DFT results

Q: What does HSE06+D3(BJ) give for AuS [C2/m] (remark: doubtful: it includes the strain energy of another functional's geometry)?
A: The energy difference ΔE with respect to the P21/c phase is -24.99 meV/atom.

Task: estimate the rVV10 result for PbMgBa [P4/nmm].
Answer: formation energy per atom -0.46 eV per atom

Task: estimate the mBEEF result for A15 Mo3Pt [Pm-3n] (at 5 GPa).
Answer: density of states N(E) averaged over approximately E$_{F}$ ± 0.2 eV 0.974 states/eV per atom

Q: What does AM05 give for Mn$_{4}$TaHf$_{3}$ [P4/mmm] (remark: doubtful: it includes the strain energy of another functional's geometry)?
A: The formation energy per atom is -0.19 eV per atom.

Task: estimate the PBEsol result for Hg$_{2}$SeTe [P3m1].
Answer: average volume per atom 31.8 Å³/atom

Q: What does rev-vdW-DF2 give for Pb$_{4}$SSe$_{2}$Te [C2/m] (+1.5% biaxial strain in the (001) plane)?
A: The calculated band-gap energy is 0.42 eV.

Q: What does rVV10 give for MnGeTe$_{4}$ [C2/m]?
A: The magnetization M is 0.39 Bohr magnetons per atom.

Task: estimate the LDA result for ScB3N4 [P-43m] (P-42m order) (remark: doubtful: a label or description may not fit the structure that was computed).
Answer: calculated band-gap energy 2.78 eV

Task: estimate the PBEsol result for AlW4Mo5 [P4/mmm].
Answer: reflectance R at λ = 589 nm 60.21 % and n at 193 nm 1.102

Q: What does MACE-MPA-0 (machine-learned potential) give for SnCoLa [P4/nmm]?
A: The elastic stiffness constant C$_{44}$ is 14.79 GPa and the ν$_{H}$ is 0.303.

Q: What does mBJ give for AgRaSF [P4/nmm]?
A: The directional harmonic mean hole mass ⟨1/m$_{h}$*⟩⁻¹ is 1.212 mₑ.

Q: What does PBEsol+DMFT give for FeMnNbSc [P4$_{2}$/mmc]?
A: The maximum dynamically screened moment of a d shell in the paramagnetic state is 0.627 μ_B, the largest instantaneous d-shell moment m$_{inst}$ is 1.966 μ_B and the QP mass enhancement is 1.516.

Q: What does PET-MAD-S 1.6 (machine-learned potential) give for SnZn$_{2}$Nb [P4/mmm]?
A: The formation energy per atom is -0.08 eV per atom.

Q: What does PET-OMAD-S (machine-learned potential) give for Ga$_{4}$BPAs$_{4}$ [Imm2]?
A: The average volume per atom is 20.1 Å³/atom.

Q: What does LDA give for GeSi$_{8}$C [R3m]?
A: The formation energy per atom is 0.21 eV per atom.

Q: What does r²SCAN+D3(BJ) give for C$_{2}$H$_{6}$N$_{10}$S$_{2}$ [P$\bar{1}$]?
A: The formation energy per atom is 0.17 eV per atom.

Q: What does LDA give for NiCo$_{2}$Ti [I$\bar{4}$m2]?
A: The density of states N(E) averaged over approximately E$_{F}$ ± 0.2 eV is 0.944 states/eV per atom, the mean carrier speed at the Fermi energy is 2.256 10⁵ m/s, the spin polarization near the Fermi level is -50.69 % and the highest spin moment of any atom is 1.104 μ_B.

Q: What does r²SCAN+D3(BJ)-ATM give for YRu [Pm-3m]?
A: The average volume per atom is 19.3 Å³/atom.

Q: What does r²SCAN+D3(BJ) give for Pd3TiTeSe7 [Cm]?
A: The theoretical density is 6.719 g/cm^3, the mean nearest-neighbour (NN) spacing is 2.497 Å, the a-axis length is 11.03 Å, the cell parameter along the b axis is 7.389 Å, the c-axis lattice parameter is 8.322 Å and the interaxial angle β in the conventional cell is 130.2 °.

Q: What does GAM give for InBiBa$_{2}$S$_{5}$ [Cmc2$_{1}$]?
A: The calculated band-gap energy is 1.78 eV.
When InBiBa2S5 (Cmc21) is measured, the optical gap is 1.55 eV (powder, 298 K, diffuse reflectance).

Q: What does r2SCAN give for HgCsSbCl$_{6}$ [P312]?
A: The average volume per atom is 36.1 Å³/atom.

Task: estimate the PBEsol result for Pb$_{2}$CaO$_{5}$ [P$\bar{1}$] (remark: doubtful).
Answer: directional harmonic mean hole mass ⟨1/m$_{h}$*⟩⁻¹ 1.935 mₑ

Task: estimate the vdW-DF-cx result for magnesium selenide [R$\bar{3}$m].
Answer: average volume per atom 29.8 Å³/atom

Task: estimate the HSE06 result for Au2Se [Pn-3m].
Answer: elastic stiffness constant C$_{44}$ 5.97 GPa, ν$_{H}$ 0.461, polycrystalline longitudinal sound velocity 2.681 km/s, transverse elastic wave velocity in the polycrystal 0.725 km/s and Debye temperature from elastic wave velocities 80.40 K